First-principles data

Task: estimate the HSE06 result for Sr3As2P in No. 189.
Answer: hole mass (harmonic mean over directions) 0.559 m_e

Q: What does LDA give for LiAg3I4 in No. 121 (remark: doubtful: it includes the strain energy of another functional's geometry)?
A: The formation energy is -0.65 eV per atom.

Q: What does r2SCAN give for Li2AcAlSe3S in No. 8?
A: The mean distance from the Al site to its 4 nearest neighbours is 2.350 Å.

Task: estimate the PET-MAD-S 1.6 (machine-learned potential) result for TiOsP in No. 189.
Answer: volume 13.9 Å³ per atom

Task: estimate the HSE06 result for Y10PN in No. 10 (under biaxial strain of +2% in the (001) plane).
Answer: volume 30.3 Å³ per atom

Task: estimate the rSCAN result for hexagonal InFeO3 (P = 3 GPa) (remark: not the ground state).
Answer: magnetic moment 0.99 μB per atom

Q: What does r2SCAN give for TlBiSe2 in No. 160?
A: The volume is 30.5 Å³ per atom.

Q: What does LDA give for KMgBiBr6 in P312?
A: The elastic Debye temperature is 129.6 K.

Task: estimate the PET-OMat-S (machine-learned potential) result for ordered Ge0.625Si0.375 in No. 8 (under biaxial strain of -1% in the (010) plane).
Answer: energy relative to the unstrained cell 2.314 meV/atom and mean in-plane stress, positive in tension -1.667 GPa

Task: estimate the LDA result for SnSi5 in P3m1.
Answer: volume 21.9 Å³ per atom

Q: What does r2SCAN give for KNa2AsS4 in No. 121?
A: The formation energy is -0.99 eV per atom.

Task: estimate the r2SCAN+SOC result for SrNi3ZnAl in No. 10.
Answer: theoretical band gap 0.00 eV